DFT (r2SCAN) predicts that an In atom (bonded to 6 O at 2.14 to 2.42 Å) in non-crystalline In–Ga–Zn oxide with [In]:[Ga]:[Zn] = 3:1:2 (defect-free, melt-quenched sample 4) (remark: such values missed their lab check, which had only other elements; a learned potential made the glass) has a ¹¹⁵In quadrupole coupling C_Q (eQV_zz/h) of 129 MHz and an asymmetry parameter of the nuclear quadrupole interaction of 0.61.
LAK on r²SCAN geometries predicts that an In atom (bonded to 5 O at 2.06 to 2.21 Å) (the highest in coupling of 3 such) in non-crystalline In–Ga–Zn oxide with [In]:[Ga]:[Zn] = 10:1:1 (defect-free, melt-quenched sample 1) (remark: such values missed their lab check, which had only other elements; a learned potential made the glass; the sign means little, as η is near 1) has a ¹¹⁵In quadrupole coupling C_Q (eQV_zz/h) of 256 MHz.
HSE06 on r²SCAN geometries predicts that an In atom (bonded to 6 O; 2.76 Å from the defect) at interstitial H (charge -1; as a hydroxyl; nearest metals Ga at 2.3 Å, In at 2.5 Å, In at 2.5 Å, In at 2.8 Å and Ga at 2.9 Å) in non-crystalline In–Ga–Zn oxide with [In]:[Ga]:[Zn] = 3:1:1 (remark: such values missed their lab check, which had only other elements; a learned potential made the glass; it may ionize in a larger cell; metals trap two of the electrons, and in HSE06 such forms are almost never as stable as charge +1; includes a lasting rearrangement of the glass) has a ¹¹⁵In quadrupole coupling C_Q (eQV_zz/h) of -284 MHz.
r²SCAN with semicore states predicts that an In atom (bonded to 6 O at 2.14 to 2.24 Å) in melt-quenched amorphous InGaZnO4 (quench rate 270 K/ps) (defect-free, melt-quenched sample 3) (remark: such values missed their lab check, which had only other elements; a learned potential made the glass) has a ¹¹⁵In quadrupole coupling C_Q (eQV_zz/h) of -103 MHz.
LAK on r²SCAN geometries gives an In atom (bonded to 5 O; 3.90 Å from the defect) at an O vacancy holding one H (charge +1; as H on metal; the missing O was bonded to 1 In, 2 Ga and 1 Zn; nearest metals Ga at 1.8 Å, Zn at 2.0 Å, Ga at 2.3 Å, In at 2.6 Å and In at 3.3 Å) in amorphous In-Ga-Zn oxide (In:Ga:Zn = 2:1:3) (remark: such values missed their lab check, which had only other elements; a learned potential made the glass) a ¹¹⁵In quadrupole coupling C_Q (eQV_zz/h) of 278 MHz.
LAK on r²SCAN geometries gives an In atom (bonded to 5 O and 1 H; to 5 O without the defect; 2.17 Å from the defect) at an O vacancy holding one H (charge +1; as H on metal; the missing O was bonded to 3 In and 1 Zn; nearest metals In at 1.9 Å, In at 2.5 Å, In at 2.5 Å, Zn at 2.6 Å and In at 3.3 Å) in non-crystalline In–Ga–Zn oxide with [In]:[Ga]:[Zn] = 5:1:3 (remark: such values missed their lab check, which had only other elements; a learned potential made the glass; includes a lasting rearrangement of the glass; the sign means little, as η is near 1) a ¹¹⁵In quadrupole coupling C_Q (eQV_zz/h) of 247 MHz.
DFT (r2SCAN) predicts that an In atom (bonded to 5 O at 2.09 to 2.27 Å) in amorphous In2O3 (defect-free, melt-quenched sample 2) (remark: such values missed their lab check, which had only other elements; a learned potential made the glass) has a ¹¹⁵In quadrupole coupling C_Q (eQV_zz/h) of 128 MHz and an asymmetry parameter of the nuclear quadrupole interaction of 0.84.
DFT (r2SCAN) gives an In atom (bonded to 5 O at 2.09 to 2.18 Å) in amorphous In-Ga-Zn oxide (In:Ga:Zn = 4:2:3) (defect-free, quenched sample 3) (remark: such values missed their lab check, which had only other elements; a learned potential made the glass) a ¹¹⁵In quadrupole coupling C_Q (eQV_zz/h) of 227 MHz and an asymmetry parameter of the nuclear quadrupole interaction of 0.86.
DFT (r2SCAN) predicts that an In atom (bonded to 4 O and 1 H; to 5 O without the defect; 1.93 Å from the defect) at interstitial H (charge -1; as H on metal; nearest metals In at 1.9 Å, In at 1.9 Å, In at 2.9 Å, Zn at 3.3 Å and Ga at 3.4 Å) in non-crystalline In–Ga–Zn oxide with [In]:[Ga]:[Zn] = 2:1:1 (remark: such values missed their lab check, which had only other elements; a learned potential made the glass; usually not the lowest form at this charge) has a ¹¹⁵In quadrupole coupling C_Q (eQV_zz/h) of 224 MHz and an asymmetry parameter of the nuclear quadrupole interaction of 0.26.
LAK on r²SCAN geometries gives an In atom (bonded to 6 O; to 5 O without the defect; 2.64 Å from the defect) at interstitial H (charge -1; as a hydroxyl; nearest metals Zn at 2.5 Å, In at 2.6 Å, In at 2.8 Å, In at 2.9 Å and In at 2.9 Å) in amorphous InZnO_x (In/Zn = 5/1) (remark: such values missed their lab check, which had only other elements; a learned potential made the glass; it may ionize in a larger cell; metals trap two of the electrons, and in HSE06 such forms are almost never as stable as charge +1; includes a lasting rearrangement of the glass) a ¹¹⁵In quadrupole coupling C_Q (eQV_zz/h) of 136 MHz.
DFT (r2SCAN) predicts that an In atom (bonded to 5 O; 3.71 Å from the defect) at interstitial H (charge -1; as a hydroxyl; nearest metals Zn at 2.5 Å, In at 2.6 Å, In at 2.6 Å, Ga at 2.7 Å and Zn at 2.9 Å) in non-crystalline In–Ga–Zn oxide with [In]:[Ga]:[Zn] = 5:1:6 (remark: such values missed their lab check, which had only other elements; a learned potential made the glass; it may ionize in a larger cell; metals trap two of the electrons, and in HSE06 such forms are almost never as stable as charge +1; the sign means little, as η is near 1) has a ¹¹⁵In quadrupole coupling C_Q (eQV_zz/h) of -158 MHz and an asymmetry parameter of the nuclear quadrupole interaction of 0.90.
HSE06 on r²SCAN geometries predicts that an In atom (neighbours O at 2.01, 2.06, 2.12, 2.25 and 2.29 Å; nearest metal Zn at 3.02 Å; 2.56 Å from the defect) at interstitial H (charge +1; as a hydroxyl; nearest metals Zn at 2.3 Å, In at 2.6 Å, In at 2.7 Å, In at 2.8 Å and In at 2.8 Å) in amorphous InZnO_x (In/Zn = 2/1) (remark: such values missed their lab check, which had only other elements; a learned potential made the glass) has a ¹¹⁵In quadrupole coupling C_Q (eQV_zz/h) of -306 MHz and an asymmetry parameter of the nuclear quadrupole interaction of 0.32.
HSE06 on r²SCAN geometries predicts that an In atom (bonded to 5 O; to 6 O without the defect; 3.62 Å from the defect) at an O vacancy (charge 0; the missing O was bonded to 1 In and 2 Ga; nearest metals Ga at 2.0 Å, In at 2.1 Å, Ga at 2.3 Å, In at 2.4 Å and In at 3.2 Å) in amorphous InGaO_x (In/Ga = 2/1) (remark: such values missed their lab check, which had only other elements; a learned potential made the glass) has a ¹¹⁵In quadrupole coupling C_Q (eQV_zz/h) of 321 MHz.
LAK on r²SCAN geometries predicts that an In atom (bonded to 5 O; 3.83 Å from the defect) at an O vacancy (charge +2; the missing O was bonded to 3 In and 1 Ga; nearest metals Ga at 2.1 Å, In at 2.3 Å, In at 2.4 Å, In at 2.8 Å and Zn at 2.9 Å) in non-crystalline In–Ga–Zn oxide with [In]:[Ga]:[Zn] = 3:2:1 (remark: such values missed their lab check, which had only other elements; a learned potential made the glass; includes a lasting rearrangement of the glass) has a ¹¹⁵In quadrupole coupling C_Q (eQV_zz/h) of -193 MHz.
LAK on r²SCAN geometries gives an In atom (bonded to 6 O at 2.09 to 2.30 Å) in amorphous InGaO_x (In/Ga = 3/1) (defect-free, melt-quenched sample 1) (remark: such values missed their lab check, which had only other elements; a learned potential made the glass) a ¹¹⁵In quadrupole coupling C_Q (eQV_zz/h) of 119 MHz.
LAK on r²SCAN geometries gives an In atom (bonded to 5 O; to 6 O without the defect; 2.58 Å from the defect) at an O vacancy holding one H (charge +1; as H on metal; the missing O was bonded to 3 In; nearest metals In at 2.1 Å, In at 2.1 Å, In at 2.6 Å, In at 3.3 Å and Zn at 3.5 Å) in non-crystalline In–Ga–Zn oxide with [In]:[Ga]:[Zn] = 2:1:2 (remark: such values missed their lab check, which had only other elements; a learned potential made the glass) a ¹¹⁵In quadrupole coupling C_Q (eQV_zz/h) of -305 MHz.
DFT (r2SCAN) gives an In atom (bonded to 6 O; 3.86 Å from the defect) at an O vacancy (charge +2; the missing O was bonded to 1 In and 2 Ga; nearest metals Ga at 2.1 Å, In at 2.1 Å, Ga at 2.2 Å, Ga at 2.6 Å and Ga at 3.4 Å) in amorphous In-Ga oxide (In:Ga = 1:2) (remark: such values missed their lab check, which had only other elements; a learned potential made the glass; includes a lasting rearrangement of the glass) a ¹¹⁵In quadrupole coupling C_Q (eQV_zz/h) of 107 MHz and an asymmetry parameter of the nuclear quadrupole interaction of 0.67.
LAK on r²SCAN geometries predicts that an In atom (bonded to 5 O and 1 H; to 5 O without the defect; 2.35 Å from the defect) at an O vacancy holding two H (charge +2; as one H on metal and a hydroxyl; the missing O was bonded to 4 In; nearest metals In at 1.9 Å, In at 2.2 Å, In at 2.3 Å, In at 2.3 Å and Zn at 3.5 Å) in amorphous InZnO_x (In/Zn = 1/1) (remark: such values missed their lab check, which had only other elements; a learned potential made the glass) has a ¹¹⁵In quadrupole coupling C_Q (eQV_zz/h) of 161 MHz.
DFT (r2SCAN) gives an In atom (bonded to 5 O; to 6 O without the defect; 3.96 Å from the defect) at interstitial H (charge -1; as a hydroxyl; nearest metals Ga at 2.5 Å, In at 2.7 Å, Ga at 2.8 Å, In at 3.1 Å and Ga at 3.3 Å) in amorphous In-Ga oxide (In:Ga = 1:1) (remark: such values missed their lab check, which had only other elements; a learned potential made the glass; it may ionize in a larger cell; metals trap two of the electrons, and in HSE06 such forms are almost never as stable as charge +1; includes a lasting rearrangement of the glass) a ¹¹⁵In quadrupole coupling C_Q (eQV_zz/h) of 230 MHz and an asymmetry parameter of the nuclear quadrupole interaction of 0.47.
HSE06 on r²SCAN geometries gives an In atom (bonded to 6 O; to 5 O without the defect; 1.85 Å from the defect) at an O vacancy (charge +2; the missing O was bonded to 2 In, 1 Ga and 1 Zn; nearest metals In at 1.9 Å, Zn at 2.0 Å, Ga at 2.4 Å, In at 2.6 Å and Zn at 3.2 Å) in amorphous In-Ga-Zn oxide (In:Ga:Zn = 1:1:4) (remark: such values missed their lab check, which had only other elements; a learned potential made the glass) a ¹¹⁵In quadrupole coupling C_Q (eQV_zz/h) of 222 MHz.
LAK on r²SCAN geometries predicts that an In atom (bonded to 5 O; 3.43 Å from the defect) at an O vacancy holding one H (charge -1; as H on metal; the missing O was bonded to 4 Zn; nearest metals Zn at 1.8 Å, Zn at 1.9 Å, Zn at 2.4 Å, Zn at 2.6 Å and Zn at 3.2 Å) in amorphous InZnO_x (In/Zn = 1/5) (remark: such values missed their lab check, which had only other elements; a learned potential made the glass; it may ionize in a larger cell; metals trap two of the electrons, and in HSE06 such forms are almost never as stable as charge +1) has a ¹¹⁵In quadrupole coupling C_Q (eQV_zz/h) of 109 MHz.
HSE06 on r²SCAN geometries predicts that an In atom (bonded to 6 O; 3.51 Å from the defect) at interstitial H (charge -1; as H on metal; nearest metals In at 2.0 Å, In at 2.1 Å, Zn at 2.4 Å, Zn at 2.6 Å and Zn at 2.7 Å) in amorphous InZnO_x (In/Zn = 1/3) (remark: such values missed their lab check, which had only other elements; a learned potential made the glass; usually not the lowest form at this charge) has a ¹¹⁵In quadrupole coupling C_Q (eQV_zz/h) of 163 MHz.
DFT (r2SCAN) predicts that an In atom (bonded to 6 O; 3.66 Å from the defect) at an O vacancy (charge +2; the missing O was bonded to 1 In and 3 Zn; nearest metals Zn at 2.0 Å, Zn at 2.2 Å, In at 2.4 Å, Zn at 2.7 Å and Zn at 3.3 Å) in amorphous InZnO_x (In/Zn = 1/2) (remark: such values missed their lab check, which had only other elements; a learned potential made the glass; includes a lasting rearrangement of the glass) has a ¹¹⁵In quadrupole coupling C_Q (eQV_zz/h) of 144 MHz and an asymmetry parameter of the nuclear quadrupole interaction of 0.45.